First-principles data

Task: estimate the r²SCAN result for Sc5CoPd4 (P4/mmm, tetragonal).
Answer: bulk elastic modulus 117 GPa

Task: estimate the r²SCAN result for Zr6In5Al (Immm).
Answer: bulk elastic modulus 102 GPa

Q: What does r²SCAN give for La3YCu2O8 (P4mm, tetragonal)?
A: The bulk elastic modulus is 144 GPa.

Task: estimate the r²SCAN result for CaMg3Zn3 (P6_3/m, hexagonal).
Answer: bulk elastic modulus 41 GPa

Q: What does r²SCAN give for Rb2Zn3S4 (Ibam, orthorhombic)?
A: The bulk elastic modulus is 33 GPa.

Task: estimate the r²SCAN+rVV10 result for AuF (P2_1/m, monoclinic).
Answer: bulk elastic modulus 52 GPa

Q: What does r²SCAN give for V6CuAl5 (Immm, orthorhombic)?
A: The bulk elastic modulus is 123 GPa.

Q: What does r²SCAN give for Sr6RhPt2 (P-31m, trigonal)?
A: The bulk elastic modulus is 31 GPa.

Q: What does r²SCAN give for Sc4As3Se (Pm-3m)?
A: The bulk elastic modulus is 93 GPa.

Task: estimate the r²SCAN result for Y5GaSe4 (I4/m, tetragonal).
Answer: bulk elastic modulus 75 GPa

Q: What does r²SCAN+U+rVV10 give for CsNiI3 (P6_3/mmc, hexagonal)?
A: The bulk elastic modulus is 17 GPa.

Q: What does r²SCAN give for BaZrWO6 (P-31c, trigonal)?
A: The bulk elastic modulus is 92 GPa.

Task: estimate the r²SCAN result for Hf3Co2RhAl3 (P-62m, hexagonal).
Answer: bulk elastic modulus 153 GPa

Q: What does r²SCAN give for Hf2MnCo5B2 (P4/mbm, tetragonal)?
A: The bulk elastic modulus is 215 GPa.

Task: estimate the r²SCAN+rVV10 result for AgAlTeSe (Cc, monoclinic).
Answer: bulk elastic modulus 55 GPa

Q: What does r²SCAN give for Cu2ZnSiSe2S2 (Fmm2, orthorhombic)?
A: The bulk elastic modulus is 79 GPa.

Q: What does r²SCAN give for TaNb2Ga (P4/mmm)?
A: The bulk elastic modulus is 183 GPa.

Q: What does r²SCAN give for Y5Fe2Ag (I4/mcm, tetragonal)?
A: The bulk elastic modulus is 55 GPa.

Q: What does r²SCAN give for TmNiSi2 (Cmcm)?
A: The bulk elastic modulus is 137 GPa.

Task: estimate the r²SCAN result for Nb2Rh2GaSb (I-42d, tetragonal).
Answer: bulk elastic modulus 175 GPa

Task: estimate the r²SCAN result for Y2Pd4ZnGe3 (P-4m2, tetragonal).
Answer: bulk elastic modulus 126 GPa

Task: estimate the r²SCAN+rVV10 result for Al3Te4 (R-3m, rhombohedral).
Answer: bulk elastic modulus 36 GPa

Q: What does r²SCAN give for LaY2Mg3 (P4/mmm, tetragonal)?
A: The bulk elastic modulus is 38 GPa.

Q: What does r²SCAN give for ZrHg3 (Pm-3m, cubic)?
A: The bulk elastic modulus is 95 GPa.